Computed values

zinc-blende GaAs (space group F-43m), F on As's site, charge 0; DFT-r2SCAN; Bader charge on a single As atom at 4.4 Å from the defect centre -0.67 e; ⟨q_Bader⟩ over 2 Ga atoms at 5.3 Å from the defect centre 0.66 e
In₂O₃ in the amorphous phase, O atom (bonded to 4 In at 2.08 to 2.29 Å), defect-free, melt-quenched sample 4; LAK on r²SCAN geometries (remark: such values missed their lab check; a learned potential made the glass); C_Q(¹⁷O) -2.63 MHz
non-crystalline In–Ga–Zn oxide with [In]:[Ga]:[Zn] = 2:2:1, O atom (bonded to 3 In and 1 Zn at 2.00 to 2.22 Å), defect-free, melt-quenched sample 7; DFT-r2SCAN (remark: such values missed their lab check; a learned potential made the glass); C_Q(¹⁷O) -1.82 MHz; quadrupolar asymmetry 0.29
Pt(MeCp)Me3 adsorbed on bare Cu(111), associative (non-dissociative) adsorption at 1.14 nm⁻²; r²SCAN+rVV10; net charge of the adsorbed species by Bader partitioning 0.04 e; work function change upon adsorption -0.82 eV
Ni(C₅H₅)₂ in solid form, type: molecular crystal, space group: P21/c, Z (primitive): 2, model: ordered (actual crystal disordered); r²SCAN+rVV10//rev-vdW-DF2 (remark: the same calculation in rev-vdW-DF2 missed its lab check on differences between like compounds); static-lattice sublimation energy 87.4 kJ/mol; solid-to-gas enthalpy change at 298 K 81.3 kJ/mol
non-crystalline In–Ga–Zn oxide with [In]:[Ga]:[Zn] = 5:1:3, O atom (bonded to 2 In and 1 Zn; to 2 In and 2 Zn without the defect; 2.40 Å from the defect) at an O vacancy (charge +2; the missing O was bonded to 3 In and 1 Zn; nearest metals In at 2.3 Å, In at 2.3 Å, Zn at 2.6 Å, In at 2.6 Å and In at 3.7 Å); DFT-r2SCAN (remark: not checked against measurements; a learned potential made the glass; without the cell's charged background, about 0.2 eV higher per unit of positive charge; with the core hole its sign may differ); O 1s binding energy shift without final-state effects, relative to the O average in the defect-free film 0.33 eV; O 1s binding energy shift without final-state effects, relative to the same atom in the absence of the defect 0.56 eV
gas-phase dissociative ionization e⁻ + RhCp(C2H4)(CO) → RhCp(C2H4) + CO⁺ + 2 e⁻; ωB97M-V//ωB97X-D3(BJ) (remark: not checked against measurements); thermochemical threshold at 0 K 16.14 eV
SiMe3Cl adsorbed on 4H-SiC(0001), with one OH on each top Si atom, coverage 1.02 per nm², intact; r²SCAN+rVV10 (remark: not checked against measurements; an idealized termination); E_ad (negative values indicate attraction to the surface) -0.40 eV
an isolated pair of neutral P and In atoms, lowest electronic state found, relative to the separate atoms; scalar-relativistic r²SCAN (remark: not checked against measurements); interatomic potential energy U(r) at r = 0.6 Å 795.5 eV; interatomic potential energy U(r) at r = 0.7 Å 487.2 eV; interatomic potential energy U(r) at r = 0.8 Å 293.1 eV; interatomic potential energy U(r) at r = 0.9 Å 178.2 eV; interatomic potential energy U(r) at r = 1 Å 111.4 eV; interatomic potential energy U(r) at r = 1.1 Å 71.52 eV
non-crystalline In–Ga–Zn oxide with [In]:[Ga]:[Zn] = 10:1:1, O atom (bonded to 4 In; 3.02 Å from the defect) at an O vacancy (charge +2; the missing O was bonded to 4 In; nearest metals In at 2.3 Å, In at 2.4 Å, In at 2.4 Å, In at 2.8 Å and In at 3.4 Å); DFT-r2SCAN (remark: such values missed their lab check; a learned potential made the glass); C_Q(¹⁷O) 1.76 MHz; quadrupolar asymmetry 0.42
reaction of [SiO(OH)₃]⁻ with C₇H₆O₃ in water to give [Si(C₇H₄O₃)(OH)₃]⁻ and H₂O, ligand, in any protonation state: salicylate; DLPNO-CCSD(T)/CBS//B3LYP-D4 plus ωB97M-V/SMD solvation with no outer waters (remark: not checked against measurements, and ωB97M-V/SMD's mean absolute error on binding constants is 8.1 log units); decimal logarithm of the equilibrium constant K at 25 °C 5.6
normal-density amorphous SiO₂ generated by bond switching, reaction Si-O + HF → Si-F + H-O of one molecule with one Si-O bond, minimum over the sampled bonds of this type; PBE0-D3(BJ) on r²SCAN+rVV10 geometries (remark: barely checked against measurements; the glass is a bond-switching model; probably about 0.2 eV too low, to judge by coupled cluster on molecules; the attacked bond doesn't fully break); relative TS energy ΔE_TS (w.r.t. the gas-phase reactant and guest-free glass) 0.27 eV
a single Ag adatom on hydroxylated α-Al2O3(0001), with 15.3 bridging OH per nm², unreacted with the surface; HSE06+D3(BJ)//r²SCAN+rVV10 (remark: the same calculation in r2SCAN+rVV10 missed its lab check); adatom adsorption energy vs. free atom, sign chosen so that positive means bound 0.53 eV
the gas-phase reaction SiMe3 → SiMe2 + Me; a collision-limit estimate on ωB97M(2)//PBE0-D3(BJ) (remark: not checked against measurements); log10 of an upper bound on the high-pressure rate constant in s⁻¹ at 200 °C -10.8; log10 of an upper bound on the high-pressure rate constant in s⁻¹ at 300 °C -5.7; log10 of an upper bound on the high-pressure rate constant in s⁻¹ at 400 °C -2.2
fluorite-type cobalt disilicide (space group Fm-3m), scandium-on-cobalt substitution; RPBE (remark: not checked against measurements); relaxation volume ΔV_rel 16.2 Å³; lower bound over defect orientations of the formation energy change per unit tensile biaxial strain in the (001) plane -429 meV/%; upper bound over defect orientations of the formation energy change per unit tensile biaxial strain in the (001) plane 20 meV/%; minimum ∂E_form/∂ε over orientations, uniaxial tension along [100] with lateral relaxation -132 meV/%; rate of change of the formation energy with uniaxial-stress tensile strain along [100], highest value over orientations 144 meV/%
N on O's site in amorphous InGaZnO4 (cooled at 3 K/ps), at an O site originally bonded to Zn at 1.97 Å, In at 2.10 Å, In at 2.27 Å, In at 2.45 Å; HSE06 (relaxed in HSE06) (remark: a learned potential made the glass; not checked against measurements, and a related check on crystals missed; the RPA puts such levels lower in energy; one site in one model); transition level ε(+/-) measured down from the CBM 0.83 eV
OH-covered monoclinic HfO₂(-111) (2.3 terminal OH nm⁻², 2.3 bridging OH nm⁻²), band of the O-H stretch of hydrogen-bonded OH bonded to two Hf (one mode per cell) at the reacting site before the step O-H* + ZnEt2 → O-ZnEt* + C2H6, computational cell 1.3 nm² in area; rev-vdW-DF2 (remark: such values missed their lab check in r2SCAN+rVV10); harmonic normal-mode frequency 2950 cm⁻¹
a free-standing (210) film of 3 cation layers cut from antipolar orthorhombic (Pbca) ZrO2, indexed on a 10.1 × 5.3 × 5.1 Å cell, bare; r²SCAN+rVV10 (remark: not checked against measurements; it may have no barrier to the lower form; only metastable); CN_eff (cation layer 1 from the higher-E_vac side) 4.4; CN_eff (cation layer 2 from the higher-E_vac side) 6.2; CN_eff (cation layer 3 from the higher-E_vac side) 5.2
non-crystalline SiC hydrogenated to 42 at.% H (cell formula Si₄₀C₄₄H₆₀), reaction Si-Si + HCl → Si-Cl + H-Si of one molecule with one Si-Si bond, at the bond with the lowest-energy activated complex found; rev-vdW-DF2 on r²SCAN+rVV10 geometries (remark: barely checked against measurements; the glass is a bond-switching model; probably about 0.2 eV too low, to judge by coupled cluster on molecules); activation barrier ΔE‡ referenced to the molecule's most stable precursor state at the bond 0.56 eV
substitutional F on the O site in amorphous Ga-Zn-O (Ga:Zn = 1:1), q = +1, fluoride, d(F–Ga) = 1.87 Å, 1.93 Å; DFT-r2SCAN (remark: a learned potential made the glass); maximum harmonic wavenumber ν̃_max of the defect atoms, host held fixed 462 cm⁻¹; net Bader charge of that fluorine atom -0.76 e
amorphous Ga2O3, O atom (bonded to 3 Ga at 1.84 to 1.90 Å), defect-free, quenched sample 4; HSE06 on r²SCAN geometries (remark: such values missed their lab check; a learned potential made the glass); C_Q(¹⁷O) 6.31 MHz
HF₂⁻-induced rupture of the Si–Si bond in the model SiGe cluster SiH₂(OH)-Si(SiH₃)₂GeH₃ in water, with 3 extra explicit water molecules and 1 M etchant, via an associative route; LC-ωPBE-D3(BJ)/SMD//B3LYP-D4 (remark: this method missed its lab check; the change with temperature is unreliable; rough, as its top isn't a saddle); lg(k/s⁻¹) per bond from Eyring theory at 80 °C and c(etchant) = 1 mol/L 0.0
GaSb (gallium(III) antimonide) (space group F-43m), P substituting for Sb at the (110) antiphase boundary, charge q = 0, vs. the same site in the bulk crystal; r²SCAN (VASP) (remark: not checked against measurements); segregation energy at a site with 3 gallium and 1 antimony neighbours, 1.2 Å from the fault centre 0.150 eV; site energy at 3.2 Å from the fault center with 4 Ga neighbors -0.008 eV; site energy at 5.4 Å from the fault center with 4 Ga neighbors 0.003 eV
MgZn2-type ScRu₂; DFT-HSE06 (remark: not checked against measurements; this method has a lower state, which isn't used); G/A (ballistic) across (0001) 0.879 ×10¹⁵ S/m²; G/A (ballistic) across (10-10) 0.516 ×10¹⁵ S/m²; G/A (ballistic) across (11-20) 0.533 ×10¹⁵ S/m²; G/A (ballistic) across (10-11) 0.647 ×10¹⁵ S/m²; average Sharvin conductance per unit area over all plane orientations 0.681 ×10¹⁵ S/m²